Crystal & Space group & Method & V/N [A^3/atom] \\
\hline
La$_{2}$AlLuO$_{6}$ & Pm & SevenNet-0 (machine-learned potential) & 15.3 \\